DFT results

LuFeNO (P4/mmm, No. 123)
functional: DFT-PBEsol
elastic constant C12: 104.1 GPa
elastic constant C13: 91.40 GPa
elastic constant C33: 460.1 GPa
elastic constant C44: 97.00 GPa
largest spin moment on one atom: 3.284 μB
Poisson's ratio (Hill average): 0.246

V2Fe (I4/mmm)
functional: DFT-PBEsol
elastic constant C12: 209.3 GPa
elastic constant C13: 147.0 GPa
elastic constant C33: 386.6 GPa
elastic constant C44: 88.57 GPa
largest spin moment on one atom: 0.377 μB
Poisson's ratio (Hill average): 0.335

NbRu2Fe (P4/mmm)
functional: rVV10
elastic constant C12: 187.6 GPa
elastic constant C13: 154.8 GPa
elastic constant C33: 319.1 GPa
elastic constant C44: 90.08 GPa
largest spin moment on one atom: 3.121 μB
magnetocrystalline anisotropy (positive for an easy axis): -0.088 meV/atom

Rh₂CoGe (rhodium cobalt germanide) (I4/mmm, No. 139)
functional: DFT (LDA)
elastic constant C12: 189.8 GPa
elastic constant C13: 223.7 GPa
elastic constant C33: 341.5 GPa
elastic constant C44: 128.1 GPa
largest spin moment on one atom: 1.460 μB
magnetocrystalline anisotropy (positive for an easy axis): -0.163 meV/atom

intermetallic Co₂MnGa (P4/mmm, No. 123), initially P4/mmm, polymorph 1
functional: DFT-PBEsol
elastic constant C12: 180.3 GPa
elastic constant C13: 174.8 GPa
elastic constant C33: 284.2 GPa
elastic constant C44: 136.4 GPa
largest spin moment on one atom: 2.620 μB
Poisson's ratio (Hill average): 0.304
experimental value: Co2MnGa (L21, Fm-3m): ordered moment = 3 μB (for Mn)

intermetallic TiIrCoAl (F-43m, No. 216)
functional: optPBE-vdW
elastic constant C12: 158.1 GPa
elastic constant C44: 115.3 GPa
largest spin moment on one atom: 0.958 μB
Poisson's ratio (Hill average): 0.306
longitudinal speed of sound in a polycrystal: 5.643 km/s
transverse speed of sound in a polycrystal: 2.985 km/s

intermetallic MoMnFeZn (F-43m, No. 216)
functional: DFT-r2SCAN
remark: doubtful
elastic constant C12: 134.0 GPa
elastic constant C44: 118.2 GPa
largest spin moment on one atom: 3.365 μB
Poisson's ratio (Hill average): 0.329
longitudinal speed of sound in a polycrystal: 5.186 km/s
transverse speed of sound in a polycrystal: 2.619 km/s

intermetallic HfZrNiCo (F-43m, No. 216), using the HfZrRuCo cell parameters
functional: DFT-r2SCAN
elastic constant C12: 94.81 GPa
elastic constant C44: 57.70 GPa
largest spin moment on one atom: 1.484 μB
Poisson's ratio (Hill average): 0.317
longitudinal speed of sound in a polycrystal: 4.493 km/s
transverse speed of sound in a polycrystal: 2.327 km/s

MnNiGa2 (P4/mmm)
functional: DFT-PBEsol
elastic constant C12: 86.47 GPa
elastic constant C13: 142.2 GPa
elastic constant C33: 188.3 GPa
elastic constant C44: 102.5 GPa
largest spin moment on one atom: 2.230 μB
magnetocrystalline anisotropy (positive for an easy axis): 0.107 meV/atom

intermetallic MoPt₃ (Pm-3m, No. 221)
functional: DFT-r2SCAN
elastic constant C12: 214.8 GPa
elastic constant C44: 138.5 GPa
largest spin moment on one atom: 1.717 μB
Poisson's ratio (Hill average): 0.319
longitudinal speed of sound in a polycrystal: 4.747 km/s
transverse speed of sound in a polycrystal: 2.449 km/s

LuFeNS (P4/mmm, No. 123)
functional: DFT-PBEsol
remark: not the ground state
elastic constant C12: 117.3 GPa
elastic constant C13: 39.45 GPa
elastic constant C33: 216.4 GPa
elastic constant C44: 43.73 GPa
largest spin moment on one atom: 2.799 μB
Poisson's ratio (Hill average): 0.256

CsCl-type PuSe
functional: DFT-PBEsol
elastic constant C12: 52.79 GPa
elastic constant C44: 43.67 GPa
largest spin moment on one atom: 5.276 μB
Poisson's ratio (Hill average): 0.274
longitudinal speed of sound in a polycrystal: 3.382 km/s
transverse speed of sound in a polycrystal: 1.889 km/s